Formula & Symmetry & System & Method & Remark & Result \\
\hline
Bi3SbO7 & P-1 & Mg substituting for Bi (6-fold site), 1 in 12 & DFT-PBEsol & doubtful & cell spin magnetic moment 0.239 μB; maximum local spin moment 0.019 μB \\
ordered AgTe0.25Se0.25S1.5 & P1 & - & hybrid DFT (HSE06) & - & crystallographic density Dx 4.829 g/cm3; nearest-neighbor distance averaged over all atoms 2.361 Å; a-axis length 6.651 Å; lattice constant b 6.697 Å; lattice parameter c 7.984 Å; average distance between Te and its 3 nearest neighbours 2.353 Å \\
CsHgBrI2(010) surface & P2_1/m & d_slab = 6.7 Å & DFT (r2SCAN) & - & surface energy 0.06 J/m² \\
Pb7S6Se & R-3 & neutral V_S, 28-atom supercell, elemental reference states & hybrid DFT (HSE06) & doubtful: it includes the strain energy of another functional's geometry & formation enthalpy 2.35 eV \\